1. potassium nickel selenide (KNiSe$_{2}$) (R$\bar{3}$m, no. 166): r²SCAN, from the optical spectrum intraband plasma frequency 1.81 eV
2. Tl$_{2}$SBr$_{6}$ (Fm$\bar{3}$m, no. 225): r²SCAN+rVV10 volume per atom 29.1 A^3/atom